Computed values

| Formula | Case | Theory | Si-O distance at the transition state (a bond that the reaction forms) [Å] | S-H distance at the transition state (a bond that the reaction forms) [Å] | Scissile O–H bond length in the transition structure [Å] | Scissile Si–S bond length in the transition structure [Å] | Lower bound on the wavenumber of the unstable (imaginary) mode at the TS [1/cm] |
|---|---|---|---|---|---|---|---|
| α-cristobalite SiO2(101) slab terminated by 4.9 single Si–OH groups per nm² of surface | etch step (*O)2(*S)SiF + H2O(g) → (*O)2SiF(OH) + *SH (H2O breaking the Si-S back bond; S in place of one of the site's O neighbours), simulation box with 1.63 nm² in-plane area | r2SCAN+rVV10 | 1.76 | 1.54 | 1.31 | 2.43 | 958 |